compound  case  theory  remark  result
silanol-terminated SiO₂ (α-cristobalite, (101) face) with 4.9 single ≡Si–OH sites per nm²  Si atom (in H3O3Si; bonded to 2 H and O, and to O of the surface) of the adsorbed product of the step O-SiH3* + O3 → O-SiH2(OOOH)* (earlier: SiH3(NiPr2) binds at O-H and loses NiPr2 as HNiPr2), adsorbate coverage of 0.61 per nm²  PBEsol ΔSCF on r²SCAN+rVV10 geometries  its lab check passed, but had no case like this; the product may have lower forms  E_B(Si 2p3/2) (adsorbate-free surface E_vac = 0, calibrated to one experimental line) 107.66 eV; silicon 2p3/2 core-electron binding energy shift (ΔCEBE) from the same level in the substrate -0.74 eV
complex formation in water (SO₃²⁻ + [In(H₂O)₆]³⁺ ⇌ [In(SO₃)(H₂O)₅]⁺ + H₂O)  ligand, in any protonation state: sulfite  PBE0-D3(BJ)/SMD//B3LYP-D4 with no outer waters  the same calculation in ωB97M-V/SMD missed its lab check; the method's mean absolute error on like measurements is 8.8 log units  log₁₀ K_bind (25 °C) 24.1
amorphous InGaZnO₄ (a-InGaZnO₄)  O atom (of a hydroxyl; neighbours Zn at 2.00 Å (which has 4 O), In at 2.17 Å (3 O); H at 0.976 Å; 0.98 Å from the defect) at interstitial H (charge -1; as a hydroxyl; nearest metals In at 2.6 Å, Zn at 2.6 Å, Ga at 2.7 Å, Ga at 2.8 Å and In at 3.0 Å)  LAK ΔSCF on r²SCAN geometries  a learned potential made the glass; metals trap two of the electrons, and in HSE06 such forms are almost never as stable as charge +1; includes a lasting rearrangement of the glass; without the cell's charged background, about 0.2 eV higher per unit of positive charge  core-electron binding energy shift ΔCEBE of O 1s from the O mean in the defect-free film 0.42 eV
bare monoclinic HfO2(001)  C atom (bonded to 2 H, O and C) of intact adsorbed EtOH, coverage 0.95 per nm²  r²SCAN on r²SCAN+rVV10 geometries  the surface is metastable, as it has a lower form; at best metastable, as a reacted form is lower  ground-state Bader charge of C 0.44 e; Bader charge on C in the core-hole state, including the charge of the hole -0.60 e; core-hole-induced increase in the adsorbate's Bader electron count (overestimates CT) 0.15
Cu at the (101̄1)[12̄10] symmetric tilt grain boundary of hcp Ru  solute concentration at the boundary of 1 atom/0.66 nm²  r²SCAN  only its sign was checked against measurements  Rice-Wang ΔW_sep per solute, most favorable free-surface site on either side of the fracture (< 0 embrittling) -0.58 eV; W_sep(segregated) − W_sep(clean), solute at the lowest-energy site on either fracture surface -0.14 J/m2
amorphous phase of In-Ga-Zn-O with 1:1:4 cation stoichiometry  Zn atom (bonded to 4 O; 2.27 Å from the defect) at an O vacancy holding two H (charge +2; as one H on metal and a hydroxyl; the missing O was bonded to 1 Ga and 2 Zn; nearest metals Ga at 1.8 Å, Zn at 1.9 Å, Zn at 2.9 Å, Ga at 3.3 Å and Zn at 3.4 Å)  LAK on r²SCAN geometries  such values missed their lab check; a learned potential made the glass; the sign means little, as η is near 1  ⁶⁷Zn NQCC (C_Q) 24.4 MHz
amorphous phase of In-Ga-Zn-O with 3:1:2 cation stoichiometry  Zn atom (neighbours O at 1.97, 1.99, 2.00 and 2.25 Å; H at 1.75 Å; nearest metal Zn at 2.89 Å; 1.75 Å from the defect) at interstitial H (charge 0; as H on metal; nearest metals Zn at 1.7 Å, Zn at 1.9 Å, In at 2.7 Å, Ga at 3.1 Å and In at 3.3 Å)  r²SCAN  a learned potential made the glass; the structure isn't a minimum in HSE06; the isotropic part lacks core polarization; this form is never the stable one in HSE06  contact hyperfine coupling to the Zn-67 nucleus -16.4 MHz; ⁶⁷Zn hyperfine tensor eigenvalue closest to zero -1.5 MHz; ⁶⁷Zn hyperfine tensor eigenvalue of second-largest magnitude -18.6 MHz; zinc-67 principal hyperfine parameter A of largest magnitude -29.1 MHz
AlN(0001) with H background coverage around the reaction site  reaction C2H5* → C2H5(g) (desorption of a radical) at a surface Al atom, H coverage of 3/4 monolayer, adjacent Al-H group, surface supercell of 1.00 nm²  RPBE//r²SCAN+rVV10  not checked against measurements  desorption energy, ΔE_des 2.84 eV